crystal & case & method & remark & result \\
\hline
clean Ru(0001) & reaction Ru(EtCp)2 → C14H17Ru* + H* (by C-H scission; Ru(EtCp)2 = bis(ethylcyclopentadienyl)ruthenium) at a full inhibitor layer of p-toluidine (bound by toluidine → C7H8N* + ½ H2; 1.9 per nm²), 1.57 nm² supercell, gas pressure 10 Pa & transition-state theory on rev-vdW-DF2//r²SCAN+rVV10 & not checked against measurements; assumes that the H is carried off; with estimated vibrations & log₁₀ of the net reaction rate per surface site (s⁻¹) at 150 °C, side reactions ignored -10.9; log₁₀ of the net reaction rate per surface site (s⁻¹) at 250 °C, side reactions ignored -9.2; log₁₀ of the net reaction rate per surface site (s⁻¹) at 350 °C, side reactions ignored -7.9 \\
amorphous HfO2 with 6.7 OH per nm² & reaction Hf(NMe2)4 → HfC8H24N4(H)* (in which the surface's O-H bond parts, with what it took from the surface in brackets; Hf(NMe2)4 = tetrakis(dimethylamido)hafnium) at a full inhibitor layer of (3-aminopropyl)triethoxysilane (bound by APTES + H* → SiC7H18NO2* + C2H6O; 1.7 per nm²), less one molecule per cell,, 1.19 nm² cell & HSE06-D3(BJ)//r²SCAN+rVV10 & not checked against measurements; from a constrained structure, not a true saddle; one patch of a glass that a learned potential made; the reference layer relaxed to a lower form & TS energy relative to separated reactants -1.18 eV; activation barrier from the adsorbed state 0.34 eV \\
bare a-Al2O3 & reaction Ru(dmbd)(CO)3 → Ru(dmbd)(CO)2* + CO (Ru(dmbd)(CO)3 = tricarbonyl(2,3-dimethylbutadiene)ruthenium), 1.11 nm² supercell, gas pressure 10 Pa & transition-state theory on rev-vdW-DF2//r²SCAN+rVV10 & this method missed its lab check on sticking probabilities; one patch of a glass that a learned potential made & Arrhenius activation energy Ea with the adsorbed state as initial state, T = 250 °C 1.10 eV; common logarithm of the forward reaction rate coefficient (per second, from the adsorbed state) at 250 °C 2.9; base-10 logarithm of the reverse rate coefficient in s⁻¹ at 250 °C 10.9; log10 of the reaction probability at 250 °C -7.3 \\
methylated a-SiO2 (SiOCH model) with 2.8 Si-CH3 and 1.4 OH per nm² & reaction O-[C3H9Si]* + Cu(dmap)2 → O-Cu(dmap)* + [C3H9Si]dmap (Cu(dmap)2 = bis(1-dimethylamino-2-propoxo)copper) at a full inhibitor layer of (dimethylamino)trimethylsilane (bound by SiMe3(NMe2) + H* → SiC3H9* + C2H7N; 0.7 per nm²), 1.45 nm² supercell, gas pressure 10 Pa & transition-state theory on optB88-vdW//r²SCAN+rVV10 & not checked against measurements; one patch of a glass that a learned potential made; the slab may have a lower form; with estimated vibrations & log₁₀ of the net reaction rate per surface site (s⁻¹) at 150 °C, side reactions ignored -7.8; log₁₀ of the net reaction rate per surface site (s⁻¹) at 250 °C, side reactions ignored -6.9; log₁₀ of the net reaction rate per surface site (s⁻¹) at 350 °C, side reactions ignored -6.2 \\
clean W(110) & reaction [C6H6N]* + MoF6 → F* + [C6H6N]MoF5* at a full inhibitor layer of aniline (bound by aniline → C6H6N* + ½ H2; 2.7 per nm²), in-plane cell area 1.48 nm² & r²SCAN+rVV10 & not checked against measurements; an unconfirmed saddle & TS energy relative to separated reactants -1.43 eV; activation barrier from the adsorbed state 1.11 eV \\
clean Cu(111) & reaction HfCp(OMe)3 → Hf(C5H5)(OMe)2* + OMe* (HfCp(OMe)3 = (cyclopentadienyl)trimethoxohafnium) at a full inhibitor layer of acetylacetone (enol) (bound by Hacac → C5H7O2* + ½ H2; 2.7 per nm²), 1.48 nm² supercell, gas pressure 10 Pa & transition-state theory on optB88-vdW//r²SCAN+rVV10 & not checked against measurements; an unconfirmed saddle; the inhibitors move aside, over an unknown barrier; with estimated vibrations & Arrhenius activation energy Ea with the adsorbed state as initial state, T = 250 °C 0.44 eV; common logarithm of the forward reaction rate coefficient (per second, from the adsorbed state) at 250 °C 6.2; log10 of the forward turnover frequency in s⁻¹ at 250 °C, neglecting the reverse reaction -1.2 \\
TiN(100) (clean surface) & iodoethane adsorbed, in-plane cell area 1.16 nm² & optB88-vdW//r²SCAN+rVV10 & not checked against measurements & E_ads of the molecule (negative = bound) -0.70 eV \\
OH-covered wurtzite CoO(0001) (5.7 bridging OH/nm²) as a model for the native oxide on Co & reaction Ru(tmm)(CO)3 → Ru(tmm)(CO)2* + CO (Ru(tmm)(CO)3 = tricarbonyl(trimethylenemethane)ruthenium) at a full inhibitor layer of butanethiol (bound by BuSH + OH* → C4H9S* + H2O; 5.7 per nm²), less one molecule per cell,, in-plane cell area 1.40 nm² & r²SCAN+rVV10 & - & atoms-in-molecules (AIM) charge of the reacting O atom at the transition state -1.19 e; atoms-in-molecules (AIM) charge of the reacting Ru atom at the transition state 0.92 e; atoms-in-molecules (AIM) charge of the reacting C atom at the transition state 1.10 e \\
clean Mo(110) & reaction MoF6 → MoF4* + F* + F* at a full inhibitor layer of aniline (bound by aniline → C6H6N* + ½ H2; 2.6 per nm²), less one molecule per cell,, in-plane cell area 1.54 nm² & r²SCAN+rVV10 & not checked against measurements & energy of the adsorbed products relative to the separated reactants -4.56 eV \\
amorphous Si3N4 film surface with NH2 and NH site densities of 4.3 and 4.3 nm⁻², respectively & tricarbonyl(trimethylenemethane)ruthenium adsorbed on a full inhibitor layer of 1,2-ethanedithiol (bound by ethanedithiol + NH2* → C2H5S2* + NH3; 3.4 per nm²), less one molecule per cell,, in-plane cell area 1.16 nm² & ωB97M-V//r²SCAN+rVV10 & not checked against measurements; one patch of a glass that a learned potential made; the reference layer relaxed to a lower form; the slab has a lower form & E_ads of the molecule (negative = bound) -0.90 eV \\
Si(100)-(2×1) with one Si–OH and one Si–H per dimer and all Si–OH sites along the same edge of the row & tricarbonyl(trimethylenemethane)ruthenium adsorbed, in-plane cell area 1.18 nm² & transition-state theory on rev-vdW-DF2//r²SCAN+rVV10 & not checked against measurements & log10 of the molecular desorption rate constant in s⁻¹ at 150 °C 12.6 \\